Calculated properties

Q: What does DFT-r2SCAN give for Ca$_2$Fe$_2$Ge$_2$N(010) (space group #12) (3.9 Å thick)?
A: The surface energy σ is 1.44 J/m^2.

Task: estimate the SOGGA result for C$_2$PSeTi$_4$ (space group #187).
Answer: electronic density of states near the Fermi level (within about 0.2 eV) 0.412 states/eV per atom

Q: What does MACE-MPA-0 (machine-learned potential) give for SnSr$_2$(001) (space group #62) (15.0 Å thick)?
A: The surface energy σ is 0.45 J/m^2.

Q: What does DFT-r2SCAN give for Mo$_4$Rh$_5$Zn(110) (space group #123) (3.9 Å thick)?
A: The theoretical E$_{gap}$ is 0.00 eV.

Q: What does DFT-PBEsol give for Fe3Pd5 (space group P4/mmm)?
A: The compression modulus is 196 GPa.

Q: What does r²SCAN+SOC give for a neutral Sc antisite on the In site (12-fold site) in AuIn$_5$Sc (space group #123) (28-atom supercell)?
A: The electronic density of states near the Fermi level (within about 0.4 eV) is 0.438 states/eV per atom.

Q: What does DFT-PBEsol give for Mg$_2$Pd$_3$Sb (space group #164)?
A: The atomic volume is 16.3 Å³ per atom.

Q: What does HSEsol give for a (11$\bar{2}$0) surface slab of InSSc$_2$ (slab thickness of about 9 Å, indexed in the ordered cell, S atoms nearest the surface replaced with Te)?
A: The electronic density of states near the Fermi level (within about 0.2 eV) is 0.516 states/eV per atom.

Q: What does DFT-PBEsol give for a substitutional Hf impurity at the Ti site in GaIr$_2$Ti (space group #123) (1 in every 8 substituted)?
A: The electronic density of states near the Fermi level (within about 0.4 eV) is 0.483 states/eV per atom.

Task: estimate the DFT-PBEsol result for a neutral Co-on-Ru antisite in VRuCoNi (space group Pmmm) (32-atom cell, from the pure elements).
Answer: formation enthalpy -0.07 eV

Q: What does PBEsol+SOC give for a substitutional Sr impurity at the Ca site (site 2 of 3) in AuCa$_5$Zn$_4$ (space group #123) (x_Sr = 20%)?
A: The electronic density of states near the Fermi level (within about 0.4 eV) is 0.662 states/eV per atom.

Q: What does r²SCAN+SOC give for a neutral Zn vacancy (12-fold site) in LaPt4Zn6 (space group P-6m2) (33-atom cell)?
A: The electronic density of states near the Fermi level (within about 0.4 eV) is 0.355 states/eV per atom.